At the DD-RSH-CAM level, a substitutional vanadium impurity at the U site in UNa4O5 [I4/m, #87] (site fraction 1/4) shows a calculated electronic gap between occupied and empty levels of 2.876 eV, a net spin magnetization integrated over the cell of 1 Bohr magnetons and a largest single-site spin moment (m_max) of 0.315 Bohr magnetons. At the HSE level, P substituting for Sn (next to 2 Ge and 2 Sn) in Sn2GeSi [I212121] (1 in 16) shows a calculated electronic gap between occupied and empty levels of 0.000 eV. At the HSE level, Si substituting for In in InGaSb2 [I-42d] (1 in 8) shows a calculated electronic gap between occupied and empty levels of 0.000 eV. According to HISS, the neutral V_F defect in a sheet of copper(III) fluoride (CuF3) (32-atom simulation cell) has a calculated electronic gap between occupied and empty levels of 0.910 eV, a net spin magnetization integrated over the cell of 15 Bohr magnetons and a largest single-site spin moment (m_max) of 1.337 Bohr magnetons.